Calculated properties

## Ba2Mn2P2O (space group P63/mmc)
r2SCAN+rVV10 results
ρ: 4.87 g cm⁻³
E$_{compound}$ − E$_{competing}$ phases: 119 meV atom⁻¹
cohesive energy per atom: 4.49 eV/atom

## MgPt$_3$Ga$_3$ (space group R3m)
DFT-r2SCAN results
300 K resistivity of 8-nm-wide square nanowires calculated with the r²SCAN functional: 30.4 μΩ-cm

## Ba$_3$Sc$_2$O$_6$ (space group I4/mmm)
DFT-r2SCAN results
r2SCAN phonon thermal conductivity in the a direction at 300 K from Boltzmann transport theory: 5.04 W/m·K
b-axis κ$_l$ at T = 300 K obtained by solving the BTE with the r²SCAN functional: 5.04 W/m·K
lattice thermal conductivity κ$_L$ in the c direction at 300 K from the phonon BTE with the r2SCAN functional: 3.26 W/m·K
phonon mean free path at which the normalized cumulative κ$_L$ reaches 0.5 (BTE with r2SCAN, T = 300 K): 17.0 nm
isotope-pure κ$_{ph}$ at T = 300 K, averaged over directions (BTE, r2SCAN): 4.46 W/m·K
four-phonon contribution to the total scattering rate of heat-carrying phonons at 300 K (BTE, r2SCAN): 9.5 %

## TiVS$_3$ (space group R$\bar{3}$)
DFT-r2SCAN results
formation enthalpy: -1.5 eV/atom